DFT results

Compound & Space group & Method & Remark & Energy of formation [eV per atom] & measured \\
\hline
SrCaCdGa & F-43m & r2SCAN & - & -0.39 & - \\
Ag$_{2}$HgSiTe$_{4}$ & I$\bar{4}$2m & PET-OMat-S (machine-learned potential) & - & -0.12 & - \\
C$_{4}$NbSi$_{3}$ & P3m1 & HSE06 & doubtful: it includes the strain energy of another functional's geometry & -0.07 & - \\
As$_{2}$Ga$_{6}$N$_{3}$P & P31m & PBEsol & - & -0.13 & - \\
Al5N2P2Sb & R3m & PET-OMat-S (machine-learned potential) & - & -0.45 & - \\
tetragonal YC2 & I4/mmm & OFR2 & - & -0.39 & formation enthalpy = -26 kcal/mol (298.15 K) \\
As$_{2}$Ga$_{3}$In$_{3}$Sb$_{4}$ & P3m1 & r2SCAN & - & -0.25 & - \\
AlAuScZn & F$\bar{4}$3m & PBEsol+SOC & - & -0.58 & - \\